Computed values

crystal	space group	case	theory	remark	equilibrium activation energy for diffusion by the Hf vacancy mechanism, relative to its most stable site (Hf-rich limit) [eV]	activation energy for Hf-vacancy-mediated diffusion at equilibrium under B-rich conditions, referenced to the most stable site [eV]
HfB2	P6/mmm	dissolved Al, rich limits set by the pure elements or spontaneous vacancies, ignoring other compounds	DFT-r2SCAN	this method missed its lab check; may not be converged with the cell's size; this route is in doubt	11.38	6.81